Simulation summary

Within a mean-field microkinetic model on rev-vdW-DF2 (worse than guessing on published processes), thermal ALD of Ru on Ru(0001) from Ru(MeCp)2, then chd (doses: 10 Pa for 2 s then 100 Pa for 10 s, with 5 s purges, chd: 1,3-cyclohexadiene) (remark: this model missed its lab check; the model has no sink for the precursor's carbon, so any that stays limits growth; no growth of Ru, with solid C favoured; that may be false, as this functional puts deposition too far uphill) is found to have a net areal density of Ru atoms added per cycle at 100 °C of 0.00 atoms/nm², a net areal density of Ru atoms added per cycle at 200 °C of 0.00 atoms/nm², a net areal density of Ru atoms added per cycle at 300 °C of 0.00 atoms/nm² and a net areal density of Ru atoms added per cycle at 400 °C of 0.00 atoms/nm². thermally driven ALD of RuSi (pulse order: RuF5, SiHCl3, H2) on the CsCl-type RuSi(110) surface terminated by ruthenium and silicon (doses: 10 Pa for 2 s then 100 Pa for 10 s then 100 Pa for 10 s, with 5 s purges) was studied in a mean-field microkinetic model on r2SCAN+rVV10//rev-vdW-DF2 (worse than guessing on published processes) (remark: this model missed its lab check; some by-products' volatility is assumed; saturation is unsure, as dense layers rebuild the surface; self-limited growth, off the film's composition), where its net areal density of Ru atoms added per cycle at 100 °C equals 4.0 atoms/nm², its net areal density of Si atoms added per cycle at 100 °C equals 0.00 atoms/nm², its net areal density of Ru atoms added per cycle at 300 °C equals 2.5 atoms/nm² and its net areal density of Si atoms added per cycle at 300 °C equals 0.70 atoms/nm².